DFT results

According to r2SCAN+rVV10, the reaction O-H* + InMe3 → O-InMe2* + CH4 (InMe3 = trimethylindium) at a full inhibitor layer of butanethiol (bound by BuSH + OH* → C4H9S* + H2O; 3.3 per nm²), less one molecule per cell, on amorphous HfO2 with 6.7 OH per nm² (1.19 nm² cell) (remark: one patch of a glass that a learned potential made) has a Bader partial charge on the reacting H atom in the transition-state structure of 0.51 e, a Bader partial charge on the reacting In atom in the transition-state structure of 1.39 e and a Bader partial charge on the reacting C atom in the transition-state structure of -0.45 e.